DFT results

Bi1 Mg1 O6 Rh2 (space group R3), N at the O position (N_O) (3-fold site), substitution level 1/24 by HSE06 (remark: doubtful: the cells may differ in a second way, such as a distortion that only some of them made, so their differences needn't come from the stated change) => substitutional energy 2.99 eV
Th2Al2C3 (space group Pnnm), Ba substituting for Th, 1 in 8 by PET-MAD-S 1.6 (machine-learned potential) => substitutional energy 3.13 eV
BeHg3S4 (space group P1), Sb substituting for Hg (site 3 of 3), 1 in 12 by HSE06 (remark: doubtful: it includes the strain energy of another functional's geometry) => substitutional energy 1.74 eV
Au4 Ba1 In6 (space group P-6m2), Pb at the In position (Pb_In) (11-fold site), substitution level 1/18 by TM (remark: doubtful: it includes the strain energy of another functional's geometry) => substitutional energy 0.63 eV
S (space group P3221), Pb substituting for S, 1 in 54 by r²SCAN => substitutional energy -0.44 eV
columbite titania, K incorporated on the Ti sublattice, 1 in 8 by r²SCAN (remark: doubtful: the cell isn't fully relaxed) => substitutional energy 11.62 eV
HfPd2Cu (space group Pmmn), Ti substituting for Hf, 1 in 8 by HSE06 => substitutional energy 0.62 eV
ordered InP0.5Sb0.5 (space group P3m1), Ge at the P position (Ge_P), substitution level 1/9 by vdW-DF3-opt1 (remark: doubtful: it includes the strain energy of another functional's geometry) => substitutional energy 0.51 eV